| crystal | space group | case | theory | remark | result |
|---|---|---|---|---|---|
| layered hexagonal (held flat) AlN with Gd on 16.7% of the cation sites | - | clamped to the wurtzite phase's (0001) plane at -1% biaxial strain, one quasi-random Al40Gd8N48 cell | r2SCAN | not checked against measurements | a-axis lattice constant 3.200 Å; lattice constant c 4.924 Å |
| decomposition of adsorbed CH₂C(C)C to adsorbed CH₂CC and adsorbed atomic carbon on the Ru(0001) surface | - | - | rev-vdW-DF2 | not checked against measurements | reaction energy relative to isolated adsorbed species, without coadsorbate interactions -0.64 eV |
| amorphous InGaZnO₄ generated with a cooling rate of 270 K/ps | - | In atom (bonded to 5 O and 1 H; to 5 O without the defect; 1.80 Å from the defect) at interstitial H (charge -1; as H on metal; nearest metals Zn at 1.7 Å, In at 1.8 Å, Zn at 2.9 Å, Ga at 3.2 Å and In at 3.4 Å) | LAK on r²SCAN geometries | such values missed their lab check, which had only other elements; a learned potential made the glass; usually not the lowest form at this charge; includes a lasting rearrangement of the glass; the sign means little, as η is near 1 | quadrupole coupling constant C_Q of ¹¹⁵In 286 MHz |
| C at the Σ7 (321)/[-111] symmetric tilt GB in bcc Mo | - | site of lowest segregation energy, one solute atom per 0.93 nm² | r2SCAN | - | shortest C–Mo interatomic distance involving the solute 2.07 Å; C solute charge from Bader analysis -1.47 e; Voronoi cell volume of the C solute 11.3 Å3 |
| gaseous Mo(NtBu)2Me | - | name: bis(tert-butylimido)(methyl)molybdenum | ωB97M-V//ωB97X-D3(BJ) | a ground state's spin is unsure | Mo 4d character of the excess-electron orbital in the relaxed anion 67 %; Mo 5s character of the excess-electron orbital in the relaxed anion 26 %; rms radius of the added electron's orbital at the anion equilibrium geometry 1.6 Å |
| gas-phase dissociation CF3CF2CH3⁻ (much stretched) → CH3CF2CF2⁻ (as loosely held pieces) + F | - | parent molecule: 1,1,1,2,2-pentafluoropropane | ωB97M-V//ωB97X-D3(BJ) | not checked against measurements; the ion is at best metastable | reaction energy for dissociation at 0 K 2.98 eV |
| CSi | P6₃mc | copper replacing silicon at the carbon-core 30° Shockley partial basal dislocation, 4H polytype, Burgers vector 1/3⟨1-100⟩, line along ⟨11-20⟩, glide plane (0001), core structure: glide set, with its core atoms paired along the line, one defect per 12.3 Å of line | r2SCAN | - | shortest interatomic distance from Cu in the bulk crystal (charge state -1) 1.99 Å; Löwdin charge of Cu in the bulk, charge state -1 1.12 e; Hirshfeld moment on the Cu atom in the bulk crystal (q = -1) 0.62 μ_B |
| electron-impact cracking of InCl₃(CO) gas to InCl₃⁺ + CO + 2e⁻ | - | - | PBE0-D3(BJ)//ωB97X-D3(BJ) | not checked against measurements | 0 K thermochemical limit for the reaction 11.18 eV |
| an isolated pair of neutral Ru and La atoms | - | lowest electronic state found, head-on collision, by centre-of-mass energy | scalar-relativistic ωB97M-V | not checked against measurements | distance of closest approach at 1000 eV 0.715 Å; distance of closest approach at 3000 eV 0.519 Å |
| (OH + H)/Si(100)-(2×1) (one pair per dimer, all OH on one side of the row) | - | Cl atom (bonded to Mo; one of 2 alike) of intact adsorbed MoO2Cl2, surface concentration Γ = 0.85 nm⁻² | r²SCAN on r²SCAN+rVV10 geometries | at best metastable, as a reacted form is lower; less sure, as electrons probably drifted into a level that the hole pulls down | Bader charge on core-ionised Cl, counting the hole's positive charge 0.10 e; Bader electrons gained by the adsorbate upon core-hole creation (overestimates the charge transfer) 0.26 |
| a-InGaZnO (In:Ga:Zn = 1:2:1) | - | O atom (of a hydroxyl; neighbours Ga at 1.92 Å (which has 4 O), Ga at 1.99 Å (5 O); H at 0.981 Å; 0.98 Å from the defect) at interstitial H (charge +1; as a hydroxyl; nearest metals Ga at 2.4 Å, Ga at 2.4 Å, Ga at 2.7 Å, Ga at 2.8 Å and Ga at 3.2 Å) | r²SCAN ΔSCF | a learned potential made the glass; includes a lasting rearrangement of the glass; without the cell's charged background, about 0.2 eV higher per unit of positive charge | O 1s chemical shift in binding energy, referenced to the average of all O sites in the defect-free film 1.34 eV |
| beta-N₄Si₃ | P6₃/m | iron interstitial defect (Feᵢ), spin state with total moment 3 μB for defect charge +1 and 2 μB for defect charge 0 | DD-r²SCAN | such barriers missed their lab check, and real ones can be far lower | height of the crossing point above the initial-state minimum in the configuration coordinate diagram, electron capture at q = +1 0.43 eV; Marcus barrier for conduction-band electron capture by the +1 charge state 0.36 eV |